Simulation summary

formula  symmetry  system  functional  remark  result
LuYSc2O6  P4/mmm, #123  on the lattice of LaYSc2O6  DFT-PBEsol  -  theoretical band gap 2.4 eV
Pd2In2Bi  P3m1, #156  -  DFT-PBEsol  -  V/N 21 A^3/atom
YLiTi2O6  Pmn21  -  SevenNet-0 (machine-learned potential)  -  formation energy -3.1 eV/atom
Sr2LaRuO6  R-3, #148  -  PW91  not the ground state  magnetization M 0.3 μB per atom